Formula & Symmetry & Method & Remark & ΔH$_{mix}$ relative to Ni$_{2}$Cu$_{3}$Al$_{5}$ (Cm) and Ni$_{2}$Cu$_{3}$In$_{5}$ (Cm) [meV atom⁻¹] \\
\hline
monoclinic Al4 Cu3 In1 Ni2 & Cm & HISS & doubtful: it includes the strain energy of another functional's geometry & 54.48 \\